{"compound": "Bi2MoO6", "space_group": "P4_2/mnm", "system": "phosphorus atom occupying a bismuth lattice site, site fraction 1/8", "method": "DFT-r2SCAN", "unit-cell edge length a [Å]": 4.978, "length of lattice vector c [Å]": 10.62, "relative change in volume per atom [%]": 1.046}
{"compound": "ZnIn6GeN8", "space_group": "Pm", "system": "neutral vacancy on the indium sublattice (site 6 of 6), 32-atom supercell, referenced to the pure elements", "method": "DFT-HSE06", "remark": "doubtful: it includes the strain energy of another functional's geometry", "formation energy E_f [eV]": 6.07}
{"compound": "NbSe2IBr", "space_group": "P-1", "system": "tellurium atom occupying an iodine lattice site, site fraction 1/6", "method": "r2SCANh", "calculated occupied-unoccupied gap [eV]": 0.946, "total spin moment ms of the cell [μB]": 1, "largest single-site spin moment (m_max) [μB]": 0.482}
{"compound": "Al4TeS5", "space_group": "Imm2", "method": "DFT-r2SCAN", "enthalpy of formation [eV per atom]": -1.14}
{"compound": "Nb3Ag2(110) surface", "space_group": "I4/mmm", "system": "4.7 Å thick film", "method": "r2SCAN+D3(BJ)", "E_vac − EF [eV]": 4.34}
{"compound": "Zr2WMo3", "space_group": "R-3m", "system": "neutral vacancy on the zirconium sublattice, 24-atom supercell, referenced to the pure elements", "method": "PET-OMAD-S (machine-learned potential)", "formation energy E_f [eV]": 5.04}
{"compound": "Na3LaCl6(11-20) surface", "space_group": "R-3", "system": "10.5 Å thick film", "method": "DFT-PBEsol", "E_surf [J/m²]": 0.28}
{"compound": "Cd6HgS4Se3", "space_group": "R3m", "system": "Zn substituting for Cd (site 4 of 6), 1 in 18", "method": "DFT-r2SCAN", "unit-cell edge length a [Å]": 4.223, "length of lattice vector c [Å]": 72.37, "doped-site bond distance d_avg, averaged over the 4 nearest neighbours [Å]": 2.434, "relative change in volume per atom [%]": -1.140}
{"compound": "thallium antimony telluride", "space_group": "C2/m", "method": "DFT-PBEsol", "remark": "doubtful: it relaxed to a cell whose proportions differ from the given one's by over 8%", "bulk elastic modulus [GPa]": 36}
{"compound": "Sc5Ge2Te2", "space_group": "Cmce", "system": "silicon atom occupying a germanium lattice site, site fraction 1/8", "method": "DFT-HSE06", "substitutional energy [eV]": 0.12}
{"compound": "Ge5SSe3Te", "space_group": "R3m", "system": "tin atom occupying a germanium lattice site (next to 3 S), site fraction 1/20", "method": "r2SCAN+rVV10", "substitutional energy [eV]": -0.53}
{"compound": "Ta2Pt9Ni", "space_group": "P4/mmm", "system": "neutral Ta vacancy, 24-atom cell", "method": "DFT-PBEsol", "mean density of states in a window of roughly ±0.4 eV centred on EF [states/eV per atom]": 0.976, "spin polarization ratio near the Fermi energy [%]": -17.76, "total spin moment ms of the cell [μB]": 2.41, "largest single-site spin moment (m_max) [μB]": 0.806}
{"compound": "ThCrS3(001) surface", "space_group": "Pnma", "system": "5.8 Å thick film", "method": "DFT-PBEsol", "remark": "not the ground state", "mean nearest-neighbour distance [Å]": 2.439, "slab thickness between the outermost nuclei [Å]": 4.998, "closest atom–atom distance [Å]": 2.320}
{"compound": "Ag6Al(001) surface", "space_group": "C2/m", "system": "12.6 Å thick film", "method": "DFT-PBEsol", "mean density of states in a window of roughly ±0.2 eV centred on EF [states/eV per atom]": 0.280}
{"compound": "VPtS4", "space_group": "C2/m", "system": "neutral Pt vacancy, 36-atom cell", "method": "r2SCAN+D3(BJ)", "mean density of states in a window of roughly ±0.4 eV centred on EF [states/eV per atom]": 0.248, "spin polarization ratio near the Fermi energy [%]": 50.59, "total spin moment ms of the cell [μB]": 6, "largest single-site spin moment (m_max) [μB]": 1.494}
{"compound": "WMo2Ge3Si3", "space_group": "Cm", "system": "manganese atom occupying a molybdenum lattice site (next to 6 Ge and 4 Si), site fraction 1/6", "method": "DFT-PBEsol", "unit-cell edge length a [Å]": 8.587, "cell length b [Å]": 3.239, "length of lattice vector c [Å]": 9.717, "doped-site bond distance d_avg, averaged over the 10 nearest neighbours [Å]": 2.617, "relative change in volume per atom [%]": -1.063}
{"compound": "skutterudite iridium triphosphide", "system": "tin atom occupying a phosphorus lattice site, site fraction 1/24", "method": "DFT-HSE06", "calculated maximum gap around the Fermi energy [eV]": 0.392, "calculated occupied-unoccupied gap [eV]": 0.000}
{"compound": "W2Al5(100) surface", "space_group": "P4/mbm", "system": "18.2 Å thick film", "method": "DFT-HSE06", "remark": "doubtful: it includes the strain energy of another functional's geometry", "E_surf [J/m²]": 2.26}
{"compound": "Y2V2O7", "space_group": "C2/m", "method": "DFT-PBEsol", "largest single-site spin moment (m_max) [μB]": 0.774}
{"compound": "Hf2NbSiC4", "space_group": "Pmc2_1", "system": "neutral vacancy on the hafnium sublattice (site 1 of 2), 32-atom supercell, referenced to the pure elements", "method": "DFT-PBEsol", "formation energy E_f [eV]": 5.56}
{"compound": "Hf4InSn(101) surface", "space_group": "P4/mcc", "system": "8.6 Å thick film", "method": "HSEsol", "calculated band-gap energy [eV]": 0.00}
{"compound": "ruthenium monoboride", "system": "thin (11-20)-oriented layer, roughly 7 Å in thickness, outermost Ru sites occupied by Os", "method": "DFT-r2SCAN", "E_vac − EF [eV]": 4.82}
{"compound": "CoNi4Cu", "space_group": "P4/mmm", "system": "(101) surface, 7.2 Å film", "method": "DFT-PBEsol", "mean nearest-neighbour distance [Å]": 2.375, "slab thickness between the outermost nuclei [Å]": 6.130, "closest atom–atom distance [Å]": 2.318}
{"compound": "ZrIrCoZn", "space_group": "F-43m", "method": "MACE-MPA-0 (machine-learned potential)", "polycrystalline P-wave velocity [km s⁻¹]": 4.861, "isotropic aggregate VS [km s⁻¹]": 2.336, "Debye temperature from elastic constants [K]": 316.6}
{"compound": "CdHgSe2", "space_group": "Cm", "method": "Stillinger-Weber (force field)", "V/N [A^3/atom]": 27.9}
{"compound": "CaCu2Al", "space_group": "P6_3/mmc", "system": "neutral copper-on-aluminum antisite defect, 32-atom supercell, referenced to the pure elements", "method": "DFT-HSE06", "remark": "doubtful: it includes the strain energy of another functional's geometry", "formation energy E_f [eV]": 0.81}
{"compound": "HgSbTeI(010) surface", "space_group": "Cm", "system": "10.6 Å thick film", "method": "DFT-r2SCAN", "calculated band-gap energy [eV]": 0.93}
{"compound": "FePd5(010) surface", "space_group": "Cmmm", "system": "17.2 Å thick film", "method": "DFT-PBEsol", "mean density of states in a window of roughly ±0.2 eV centred on EF [states/eV per atom]": 0.935, "spin polarization ratio near the Fermi energy [%]": -33.03, "largest single-site spin moment (m_max) [μB]": 3.348}
{"compound": "Zr2NiZn3", "space_group": "P6_3/mmc", "system": "tungsten atom occupying a zirconium lattice site, site fraction 1/12", "method": "AM05", "remark": "doubtful: it includes the strain energy of another functional's geometry", "substitutional energy [eV]": 1.56}
{"compound": "SrZnO2", "space_group": "Pnma", "system": "(100) surface, 5.8 Å film", "method": "DFT-HSE06", "remark": "doubtful: the cells may differ in a second way, such as a distortion that only some of them made, so their differences needn't come from the stated change", "conduction band minimum below the vacuum level [eV]": 3.04}
{"compound": "Pt2Pd8Sn", "space_group": "P-1", "method": "SOGGA11", "mean density of states in a window of roughly ±0.4 eV centred on EF [states/eV per atom]": 1.188}
{"compound": "Zr4NiPtGe2Si2", "space_group": "Cm", "method": "r2SCAN+rVV10", "V/N [A^3/atom]": 16.8}